{"compound": "Y3FeGa5", "space_group": "P-62m", "method": "SevenNet-l3i5 (machine-learned potential)", "K0 [GPa]": 74}
{"compound": "Ca4SnTe5", "space_group": "I4/mmm", "system": "at 4.5 GPa", "method": "PBEsol", "calculated minimum vertical band gap [eV]": 0.508}
{"compound": "Na3TeF", "space_group": "Pm-3m", "system": "+0.5% biaxial strain in the (001) plane", "method": "PBEsol", "calculated minimum vertical band gap [eV]": 2.397}
{"compound": "ordered Sb2SSe1.5Te0.5", "space_group": "Pm", "method": "Hartree-Fock", "calculated minimum vertical band gap [eV]": 4.540}